First-principles data

With transition-state theory on rev-vdW-DF2//r2SCAN+rVV10, we obtain for the reaction Ru(cymene)(chd·H)* + H2 → Ru(chd·H)(H2)* + cymene (with the co-reactant's H-H bond parted) on amorphous HfO2 with 6.7 OH per nm², carrying the product of O-H* + Ru(cymene)(chd) → O-Ru(cymene)(chd·H)* (1.19 nm² cell, gas at 10 Pa) (remark: not checked against measurements; a lower path may exist; a structure isn't fully relaxed; crowded by its periodic images; one patch of a glass that a learned potential made; the saddle may be that of another motion; with estimated vibrations) a log k (base 10, k in s⁻¹) for the surface reaction from the adsorbed state at 250 °C of -0.4.
Calculations on the reaction [C4H11O3Si]* + Ru(tmm)(CO)3 → [C4H11O3Si]Ru(tmm)(CO)2* + CO (Ru(tmm)(CO)3 = tricarbonyl(trimethylenemethane)ruthenium) at a full inhibitor layer of butyltrihydroxysilane (bound by Si(nBu)(OH)3 → SiC4H11O3* + ½ H2; 5.4 per nm²) on clean Cu(111) (supercell area 1.48 nm², p_gas = 10 Pa) with transition-state theory on rev-vdW-DF2//r2SCAN+rVV10 (remark: not checked against measurements; from a constrained structure, not a true saddle; the reference layer relaxed to a lower form; with estimated vibrations) yield a log k (base 10, k in s⁻¹) for the surface reaction from the adsorbed state at 250 °C of -48.3.
Calculations on the reaction O-[C3H9Si]* + Si(NCO)4 → O-Si(NCO)3* + [C3H9Si]NCO at a full inhibitor layer of (dimethylamino)trimethylsilane (bound by SiMe3(NMe2) + H* → SiC3H9* + C2H7N; 2.8 per nm²), less one molecule per cell, on a-SiO₂ slab with 4.1 surface OH per nm² (supercell area 1.45 nm², p_gas = 10 Pa) with transition-state theory on ωB97M-V//r2SCAN+rVV10 (remark: not checked against measurements; one patch of a glass that a learned potential made; the slab has a lower form; with estimated vibrations) yield a log k (base 10, k in s⁻¹) for the surface reaction from the adsorbed state at 250 °C of -11.1.
Calculations on the reaction MoCl5 → MoCl4* + Cl* at a full inhibitor layer of phenylphosphonic acid (bound by PhPO3H2 → PC6H6O3* + ½ H2; 2.0 per nm²) on clean W(110) (supercell area 1.48 nm², p_gas = 10 Pa) with transition-state theory on optB88-vdW//r2SCAN+rVV10 (remark: not checked against measurements; from a constrained structure, not a true saddle; the adsorbed precursor is ionized, so this holds only at about one per cell; with estimated vibrations) yield a log k (base 10, k in s⁻¹) for the surface reaction from the adsorbed state at 400 °C of -10.5.